Computed values

Compound	Symmetry	System	Theory	Remark	Result
hexagonal boron nitride	-	Mn-on-B substitution, under the most favourable growth conditions for the dopant, Δμ_Mn = -0.42 eV and Δμ_B = -1.77 eV relative to the elemental phases	r²SCAN+rVV10 with HSE06 band edges	not converged with the cell's size; an unsure finite-size correction; not checked against measurements	defect formation energy at the valence band maximum (q = +2) 1.66 eV
ordered Hf<sub>0.5</sub>Zr<sub>0.5</sub>O<sub>2</sub>	P2<sub>1</sub>	B-on-O substitution, ordered alloy, 2a site coordinated by 2 Zr, 1 Hf and 1 O at an average distance of 2.21 Å, under the growth conditions most favorable for this defect, Δμ_B = -0.18 eV and Δμ_O = -4.2 eV relative to the elemental phases	r²SCAN with HSE06 band edges	not checked against measurements	defect formation energy at the valence band maximum (q = +3) -6.34 eV; defect formation energy at the valence band maximum (q = +2) -2.73 eV; defect formation energy at the valence band maximum (q = +1) 1.00 eV; defect formation energy at the valence band maximum (q = 0) 4.95 eV; defect formation energy at the valence band maximum (q = -1) 8.97 eV; defect formation energy at the valence band maximum (q = -2) 13.67 eV
α-germanium telluride	R3m	Ti-on-Ge substitution, under the most favourable growth conditions for the dopant, Δμ_Ti = -2.34 eV and Δμ_Ge = 0 eV relative to the elemental phases	r²SCAN+rVV10 with HSE06 band edges	not checked against measurements	defect formation energy at the valence band maximum (q = +2) 0.97 eV; defect formation energy at the valence band maximum (q = +1) 1.05 eV; defect formation energy at the valence band maximum (q = 0) 1.39 eV; defect formation energy at the valence band maximum (q = -2) 3.17 eV; formation energy (E<sub>F</sub> = E<sub>g</sub>/2) 1.39 eV
alpha-silicon nitride	P31c	As-on-N substitution, Wyckoff 6c, CN = 3 (Si), d<sub>avg</sub> = 1.73 Å, growth conditions minimizing the formation energy, with μ_As − μ_As(element) = -0.09 eV and μ_N − μ_N(element) = -2.11 eV	r²SCAN with HSE06 band edges	not converged with the cell's size; an unsure finite-size correction; not checked against measurements	defect formation energy at the valence band maximum (q = +4) 1.74 eV; defect formation energy at the valence band maximum (q = +3) 1.87 eV
3C-silicon carbide	F-43m	Rh-on-C substitution, under the most favourable growth conditions for the dopant, Δμ_Rh = -1.1 eV and Δμ_C = 0 eV relative to the elemental phases	r²SCAN with HSE06 band edges + a hydrogenic model with r²SCAN's band mass	not converged with the cell's size; not checked against measurements	defect formation energy at the valence band maximum (q = 0) 5.19 eV
ZrO2	Pca21	W on Zr's site, in the growth that favours it most, with chemical potentials relative to the elements of 0 eV for W and -4.89 eV for Zr	r²SCAN with HSE06 band edges	not checked against measurements	defect formation energy at the valence band maximum (q = -4) 20.41 eV; formation energy (E<sub>F</sub> = E<sub>g</sub>/2) -0.04 eV
HfO2	Pca21	interstitial Ru, in the growth that favours it most, with chemical potentials relative to the elements of 0 eV for Ru	r²SCAN with HSE06 band edges	a lower state may be missing; an unsure finite-size correction; not checked against measurements	defect formation energy at the valence band maximum (q = +5) -4.09 eV; defect formation energy at the valence band maximum (q = +4) -3.53 eV
B-niobium(V) oxide	C2/c	As-on-Nb substitution, under the most favourable growth conditions for the dopant, Δμ_As = -2.35 eV and Δμ_Nb = -7.36 eV relative to the elemental phases	r²SCAN with HSE06 band edges	not checked against measurements	defect formation energy at the valence band maximum (q = -2) 8.01 eV; formation energy (E<sub>F</sub> = E<sub>g</sub>/2) 1.60 eV
calcium fluoride	Fm-3m	Al-on-Ca substitution, under the most favourable growth conditions for the dopant, Δμ_Al = 0 eV and Δμ_Ca = -2.39 eV relative to the elemental phases	r²SCAN with HSE06 band edges	not checked against measurements	defect formation energy at the valence band maximum (q = +1) -4.90 eV; defect formation energy at the valence band maximum (q = 0) 3.20 eV; defect formation energy at the valence band maximum (q = -1) 11.02 eV; formation energy (E<sub>F</sub> = E<sub>g</sub>/2) -0.18 eV
2H-MoS2	P63/mmc	Br on S's site, in the growth that favours it most, with chemical potentials relative to the elements of -1.3 eV for Br and -1.49 eV for S	r²SCAN+rVV10 with HSE06 band edges	not checked against measurements	defect formation energy at the valence band maximum (q = +1) 0.57 eV; defect formation energy at the valence band maximum (q = 0) 1.58 eV; defect formation energy at the valence band maximum (q = -1) 2.97 eV; formation energy (E<sub>F</sub> = E<sub>g</sub>/2) 1.31 eV
diamond cubic Si	Fd-3m	Pt on Si's site, with the pure elements as reservoirs	hybrid DFT (HSE06)	a hybrid suits this metal reservoir poorly; not checked against measurements	defect formation energy at the valence band maximum (q = +1) 0.14 eV; defect formation energy at the valence band maximum (q = -1) 1.37 eV
wurtzite AlN	P63mc	interstitial Mn, in the growth that favours it most, with chemical potentials relative to the elements of 0 eV for Mn	r²SCAN with HSE06 band edges	a lower state may be missing; not checked against measurements	defect formation energy at the valence band maximum (q = +2) 0.61 eV; defect formation energy at the valence band maximum (q = +1) 3.22 eV; defect formation energy at the valence band maximum (q = 0) 7.90 eV; defect formation energy at the valence band maximum (q = -1) 12.97 eV; defect formation energy at the valence band maximum (q = -2) 19.06 eV; formation energy (E<sub>F</sub> = E<sub>g</sub>/2) 6.02 eV
inverse spinel zinc orthostannate	P4<sub>1</sub>22	Au-on-Zn substitution, Wyckoff 4c, CN = 4 (O), d<sub>avg</sub> = 1.99 Å, growth conditions minimizing the formation energy, with μ_Au − μ_Au(element) = 0 eV and μ_Zn − μ_Zn(element) = -2.18 eV	r²SCAN with HSE06 band edges	a lower state may be missing; an unsure finite-size correction; not checked against measurements	defect formation energy at the valence band maximum (q = +3) 1.24 eV
beta-Ga2O3	C2/m	Na on Ga's site, on the 4i site with 6 O neighbours at a mean 1.99 Å, in the growth that favours it most, with chemical potentials relative to the elements of -2.47 eV for Na and -3.57 eV for Ga	r²SCAN with HSE06 band edges + a polaron self-interaction correction	not checked against measurements	defect formation energy at the valence band maximum (q = -1) 5.46 eV
ordered Ge<sub>0.25</sub>Si<sub>0.75</sub>	P-4m2	La-on-Si substitution, at the 2g position of the ordered alloy, a site surrounded by 2 Si and 2 Ge atoms at 2.38 Å on average, under growth where the defect forms most readily, with La and Si chemical potentials of -2.26 and 0 eV relative to their elemental values	r²SCAN with HSE06 band edges	not converged with the cell's size; not checked against measurements	defect formation energy at the valence band maximum (q = +1) 4.07 eV; defect formation energy at the valence band maximum (q = 0) 4.45 eV; defect formation energy at the valence band maximum (q = -1) 5.04 eV; formation energy (E<sub>F</sub> = E<sub>g</sub>/2) 4.45 eV
C-type dysprosia	-	B-on-O substitution, each chemical potential set to the energy per atom of the pure element	hybrid DFT (HSE06)	an unsure finite-size correction; the guest's 4f shell is frozen; not checked against measurements	defect formation energy at the valence band maximum (q = +5) -7.88 eV